m-hafnium dioxide, -1.2% equibiaxial strain in (001); MACE-MPA-0 (machine-learned potential); strain energy 4.133 meV atom⁻¹; mean in-plane stress (negative in compression) -4.729 GPa
Sn2Si3C4Ge in Cm, monoclinic, +2% equibiaxial strain in (001); DFT (PBEsol); strain energy 8.068 meV atom⁻¹; mean in-plane stress (negative in compression) 4.835 GPa
1T-hafnium diselenide in P-3m1, trigonal, (0001)-plane biaxial strain: +3%, cell clamped out of plane; DFT (LDA); strain energy 19.60 meV atom⁻¹; mean in-plane stress (negative in compression) 4.238 GPa
In5Ga2PAs6 in R3m, rhombohedral, +0.75% equibiaxial strain in (0001); GFN1-xTB (tight binding); strain energy 0.826 meV atom⁻¹; mean in-plane stress (negative in compression) 0.680 GPa
WMoSe4, 2D sheet, uniaxial strain of -0.75% in the sheet plane, transverse to the shortest primitive vector; DFT (PBEsol); strain energy 0.714 meV atom⁻¹; uniaxial stress as force per unit width (positive for tension) -0.916 N/m
silicon dioxide in Cmcm, orthorhombic, -0.5% equibiaxial strain in (100); DFT (PBEsol); strain energy 0.112 meV atom⁻¹; mean in-plane stress (negative in compression) -0.270 GPa
Hf2Ag in I4/mmm, tetragonal, -1.5% equibiaxial strain in (001); CHGNet 0.3.0 (machine-learned potential) (remark: doubtful: it relaxed to a cell whose proportions differ from the given one's by over 8%); strain energy 1.516 meV atom⁻¹; mean in-plane stress (negative in compression) -0.714 GPa
CdZn4O5 in Cm, monoclinic, -1.6% equibiaxial strain in (001); DFT (PBEsol); strain energy 2.574 meV atom⁻¹; mean in-plane stress (negative in compression) -1.941 GPa
HfSTe, 2D sheet, isotropic in-plane strain of +2.25%; DFT (r2SCAN); strain energy 12.88 meV atom⁻¹; average in-plane stress (tensile positive) 2.334 N/m
epsilon-iron monosilicide, -1.6% strain applied along the [111] axis; DFT (PBEsol); strain energy 3.594 meV atom⁻¹; applied uniaxial stress (σ > 0 for tension) -6.684 GPa
Li2GeTeO6 in R3, -0.5% biaxial strain in the (11-20) plane; DFT (PBE); strain energy 0.624 meV atom⁻¹; mean in-plane stress (negative in compression) -1.631 GPa
YPt2Ga2 in I4/mmm, tetragonal, -1.5% equibiaxial strain in (110); DFT (PBE) (remark: doubtful); strain energy 2.087 meV atom⁻¹
Co3Cu3Cd2N2 in P-4m2, tetragonal, +1.6% equibiaxial strain in (001); PET-OMat-S (machine-learned potential); strain energy 4.285 meV atom⁻¹; mean in-plane stress (negative in compression) 3.526 GPa
NbW3CN3 in Cm, monoclinic, (001)-plane biaxial strain: +3%, cell clamped out of plane; MACE-MPA-0 (machine-learned potential); strain energy 44.12 meV atom⁻¹; mean in-plane stress (negative in compression) 20.84 GPa
SnGe3Te4 in C2/m, monoclinic, -2.4% strain applied along the [100] axis; DFT (r2SCAN); strain energy 3.526 meV atom⁻¹; applied uniaxial stress (σ > 0 for tension) -1.573 GPa
WMoS4 in P-6m2, hexagonal, +2% strain applied along the [11-20] axis; PET-OMAD-S+D3(BJ) (machine-learned potential); strain energy 4.649 meV atom⁻¹; applied uniaxial stress (σ > 0 for tension) 4.481 GPa
ZrNbO4 in P-4m2, tetragonal, -0.75% equibiaxial strain in (001); DFT (PBEsol); strain energy 2.414 meV atom⁻¹; mean in-plane stress (negative in compression) -4.505 GPa
magnesium metastannate in R3m, rhombohedral, (0001)-plane biaxial strain: +2%, cell clamped out of plane; optB88-vdW; strain energy 12.20 meV atom⁻¹; mean in-plane stress (negative in compression) 6.058 GPa
BaSrAl8 in Cmmm, orthorhombic, +1.6% strain applied along the [100] axis; DFT (PBE); strain energy 1.631 meV atom⁻¹; applied uniaxial stress (σ > 0 for tension) 1.361 GPa
4H-Ge in P63/mmc, +3% biaxial strain in the (10-10) plane; DFT (PBEsol); strain energy 18.75 meV atom⁻¹; mean in-plane stress (negative in compression) 3.947 GPa
lanthanum yttrium oxide in P3m1, trigonal, -1.5% equibiaxial strain in (10-10); DFT (PBE); strain energy 1.904 meV atom⁻¹; mean in-plane stress (negative in compression) -1.329 GPa
W2Mo2S5Se3, 2D sheet, +3.6% in-plane uniaxial strain perpendicular to the shortest lattice vector, other dimensions fixed; Stillinger-Weber (force field); strain energy 12.89 meV atom⁻¹; uniaxial stress as force per unit width (positive for tension) 3.784 N/m
ZrTi3O8 in Cm, monoclinic, +3% axial strain along [100] at fixed cross-section; PW91; strain energy 6.303 meV atom⁻¹; applied uniaxial stress (σ > 0 for tension) 5.216 GPa
InGaAl2P4 in Pm, monoclinic, sheared by +4.5% between the [001] and [100] axes; GFN1-xTB (tight binding); strain energy 4.003 meV atom⁻¹; σ_shear 1.248 GPa
wurtzite silicon carbide, (0001)-plane biaxial strain: +3%, cell clamped out of plane; PET-OMAD-S (machine-learned potential); strain energy 33.06 meV atom⁻¹; mean in-plane stress (negative in compression) 15.93 GPa
Ge7Si in R3, rhombohedral, sheared by +1.5% between the [0001] and [1-100] axes; Tersoff (force field); strain energy 0.561 meV atom⁻¹; σ_shear 0.576 GPa
MgAg5Cd4 in P4/mmm, tetragonal, -1% equibiaxial strain in (110); PET-OMAD-S (machine-learned potential); strain energy 1.807 meV atom⁻¹; mean in-plane stress (negative in compression) -1.659 GPa
M'-type gadolinium tantalate, (100)-plane biaxial strain: +4.5%, cell clamped out of plane; SevenNet-l3i5 (machine-learned potential); strain energy 40.40 meV atom⁻¹; mean in-plane stress (negative in compression) 9.661 GPa
Ge5Si3 in Pmm2, orthorhombic, +1.5% axial strain along [100] at fixed cross-section; DFT (PBEsol); strain energy 2.357 meV atom⁻¹; applied uniaxial stress (σ > 0 for tension) 2.300 GPa
ScGe2SbTe5 in P3m1, trigonal, +3% equibiaxial strain in (0001); rev-vdW-DF2; strain energy 12.86 meV atom⁻¹; mean in-plane stress (negative in compression) 2.236 GPa
HfTi2VO8 in P-4m2, tetragonal, +2.4% equibiaxial strain in (001); DFT (PBEsol) (remark: doubtful); strain energy 12.30 meV atom⁻¹
zinc rhodium oxide in Fd-3m, cubic, -2% equibiaxial strain in (001); CHGNet 0.3.0 (machine-learned potential); strain energy 3.928 meV atom⁻¹; mean in-plane stress (negative in compression) -2.799 GPa